Simulation summary

crystal, symmetry, system, method, "relative weight of the four-phonon channel in the scattering of phonons that carry heat, from HSE06-based Boltzmann transport at 300 K [%]", "phonon mean free path at 50% cumulative lattice thermal conductivity at 300 K (BTE, HSE06) [nm]"
NiHfBr6, "P-31c, no. 163", -, HSE06+D3, 7.9, 22.0
Pb4ZrTi3O12, I4mm, temperature: 300, DFT-HSE06, 22.0, 13.3
SrGaP, Cmcm, "temperature: 300, grain: 20", DFT-HSE06, 4.2, 45.2
Cu2HgGeTe3S, "Cm, no. 8", temperature: 300, DFT-HSE06, 21.0, 67.2
CaFe3Si4O12, "P2_1, no. 4", temperature: 300, DFT-HSE06, 6.8, 18.3
Ti2VO4, "Fdd2, no. 43", temperature: 300, DFT-HSE06, 3.1, 37.7
monoclinic CuMnO2, -, temperature: 300, DFT-HSE06, 13.0, 93.7
AgZnMn4Se8, "F-43m, no. 216", temperature: 300, DFT-HSE06, 11.6, 44.0